Calculated properties

Si3N4(11-20) [P63/m] on top of InAs(110) [F-43m]
functional: r2SCAN+rVV10 with HSE06 band edges
valence band discontinuity ΔEv (positive if higher in Si3N4): -2.57 eV
conduction band discontinuity ΔEc (positive if higher in Si3N4): 2.93 eV